* hydroxylated α-Al2O3(0001), with 15.3 bridging OH per nm², ordered monolayer of the silanetriol C10H7F17O3Si (O-H* + R-Si(OH)3 → O-Si(OH)2R* + H2O, R = 1H,1H,2H,2H-perfluorodecyl): optB88-vdW on rev-vdW-DF2 geometries (remark: not checked against measurements; the silanes aren't cross-linked; a small difference, which magnifies errors) differential reaction energy per molecule from 2.56 to 3.41 molecules/nm² (negative = favorable) -1.4 eV